Calculated properties

ordered Na$_{0.5}$Li$_{0.5}$GaS$_{2}$ (I-4) | DFT (LDA) (remark: doubtful: it includes the strain energy of another functional's geometry) | energy relative to the composition-weighted average of NaGaS$_{2}$ and LiGaS$_{2}$ in their I-42d forms: 15.83 meV per atom